Computed values

r2SCAN predicts that the (Ge_Ga + Ca_Ga) complex in β-Ga2O3 (C2/m) (charge 0, on the Ga site with 6 O at 1.94 to 2.07 Å and the Ga site with 4 O at 1.84 to 1.87 Å) (remark: such values missed their lab check) has an initial-state O 1s BE shift vs. pristine bulk (one atom, 1.0 Å from defect center) of 0.11 eV, an initial-state O 1s BE shift vs. pristine bulk (one atom, 2.3 Å from defect center) of 0.73 eV, an initial-state O 1s BE shift vs. pristine bulk (one atom, 2.4 Å from defect center) of -0.79 eV, an initial-state O 1s BE shift vs. pristine bulk (one atom, 2.5 Å from defect center) of -0.49 eV, an initial-state O 1s BE shift vs. pristine bulk (one atom, 2.9 Å from defect center) of 0.77 eV and an initial-state O 1s BE shift vs. pristine bulk (one atom, 3.0 Å from defect center) of 0.57 eV.
r2SCAN predicts that the (Cu_i + Si_Hf) complex in monoclinic HfO2 (P21/c) (charge +1) (remark: such values missed their lab check) has an initial-state O 1s BE shift vs. pristine bulk (one atom, 2.7 Å from defect center) of 0.69 eV, an initial-state O 1s BE shift vs. pristine bulk (one atom, 3.0 Å from defect center) of 0.58 eV, an initial-state O 1s BE shift vs. pristine bulk (one atom, 3.1 Å from defect center) of 0.54 eV and an initial-state O 1s BE shift vs. pristine bulk (one atom, 3.9 Å from defect center) of 0.07 eV.
r2SCAN gives the (Sr_Hf + Sr_Hf) complex in HfZrO4 (Pc) (polar orthorhombic phase, Hf and Zr in alternate (001) planes, charge -2) (remark: such values missed their lab check) an initial-state O 1s BE shift vs. pristine bulk (one atom, 3.0 Å from defect center) of -0.77 eV, an initial-state O 1s BE shift vs. pristine bulk (one atom, 3.1 Å from defect center) of -0.76 eV, an initial-state O 1s BE shift vs. pristine bulk (one atom, 3.5 Å from defect center) of -0.14 eV, an initial-state O 1s BE shift vs. pristine bulk (one atom, 3.6 Å from defect center) of -0.64 eV, an initial-state O 1s BE shift vs. pristine bulk (one atom, 3.9 Å from defect center) of -0.61 eV and an initial-state O 1s BE shift vs. pristine bulk (one atom, 4.0 Å from defect center) of -0.48 eV.
r2SCAN gives Al on Ge's site next to interstitial H in α-quartz GeO2 (P3121) (charge 0) (remark: such values missed their lab check) an initial-state O 1s BE shift vs. pristine bulk (one atom, 4.0 Å from defect center) of 0.06 eV and an initial-state Ge 2p BE shift vs. pristine bulk (one atom, 4.1 Å from defect center) of 0.15 eV.
r2SCAN predicts that the (F_i + Ca_Zr) complex in monoclinic ZrO2 (charge -3) (remark: such values missed their lab check) has an oxygen 1s initial-state core-level shift (CLS) in binding energy with respect to the pristine crystal, for the one atom with the lower value among 2 inequivalent types 3.1 Å from the center of the defect of -0.85 eV, an O 1s BE(defective) − BE(pristine), initial state only, single atom, higher-valued of 2 kinds of site at 3.1 Å from the defect centre of -0.54 eV, an initial-state O 1s BE shift vs. pristine bulk (one atom, 3.3 Å from defect center) of -0.75 eV, an initial-state O 1s BE shift vs. pristine bulk (one atom, 3.4 Å from defect center) of -0.52 eV, an initial-state O 1s BE shift vs. pristine bulk (one atom, 3.6 Å from defect center) of -0.90 eV and an initial-state O 1s BE shift vs. pristine bulk (one atom, 3.7 Å from defect center) of -0.66 eV.